Calculated properties

* KLaTe$_2$ (potassium lanthanum telluride) (space group #166): r2SCAN+rVV10 modulus of rigidity (G) 17 GPa, tensile modulus 43 GPa
* MnRh2O4 (space group Fd-3m): r2SCAN+U modulus of rigidity (G) 51 GPa, tensile modulus 139 GPa
* Na2BaO (space group I4/mmm): r2SCAN modulus of rigidity (G) 12 GPa, tensile modulus 30 GPa
* Sm2Hg2W3O12(SO4) (space group P1): r2SCAN+rVV10 modulus of rigidity (G) 24 GPa, tensile modulus 58 GPa
* YCoC$_2$ (yttrium cobalt carbide) (space group #38): r2SCAN modulus of rigidity (G) 103 GPa, tensile modulus 258 GPa
* Mg$_2$Cu intermetallic (space group #70): r2SCAN+rVV10 modulus of rigidity (G) 33 GPa, tensile modulus 85 GPa
* YCu$_3$S$_3$ (yttrium copper sulfide) (space group #148): r2SCAN modulus of rigidity (G) 38 GPa, tensile modulus 100 GPa
* CuPtCl$_4$ (copper platinum chloride) (space group #55): r2SCAN+rVV10 modulus of rigidity (G) 8 GPa, tensile modulus 21 GPa
* KMnFeO$_4$ (potassium manganese iron oxide) (space group #11): r2SCAN+U modulus of rigidity (G) 40 GPa, tensile modulus 104 GPa
* CsNbO2F2 (space group Pc): PBEsol modulus of rigidity (G) 23 GPa, tensile modulus 60 GPa
* Cu2GaAlS4 (space group I-4): r2SCAN modulus of rigidity (G) 39 GPa, tensile modulus 101 GPa
* Mg3Si(BO3)2(CO3)2 (space group R-3): r2SCAN+rVV10 modulus of rigidity (G) 96 GPa, tensile modulus 238 GPa